1. K3Bi2I6Br3 [P21/c], (110) surface: r²SCAN+rVV10 surface energy 0.19 J/m2
2. monoclinic Sr₂Hf₃O₈ [C2/m], sodium interstitial: r²SCAN, against HSE06's band edges defect's donor level, below the conduction-band bottom 0.57 eV, defect's deepest level, from the nearer band edge 0.57 eV
3. carlfriesite (CaTe₃O₈): r²SCAN+rVV10 formation energy -1.63 eV/atom
4. monoclinic Cu₂CdGeTeS₃ [Cm], (001) face: r²SCAN+rVV10 surface energy 0.47 J/m2
5. cubic LiRh₂Ge [Fm3̄m], (100) face: r2SCAN meta-GGA work function 3.65 eV
6. hexagonal YZn₃P₃ [P6₃/mmc]: r2SCAN meta-GGA volume 19.3 Å³/atom
7. PrPa2O6 [P-3m1]: r2SCAN meta-GGA (remark: 4f moments left out; the magnetic order is undecided) magnetic moment 0.11 μB/atom
8. LaLuO2 [R-3m]: r²SCAN+rVV10 bulk modulus 137 GPa